{"compound": "Zn4SeS3", "space_group": "P-43m", "system": "interstitial Co, an ordered alloy", "method": "r²SCAN with HSE06 band edges", "remark": "a lower state may be missing", "highest stable charge state [e]": 2, "lowest stable charge state [e]": 0.00}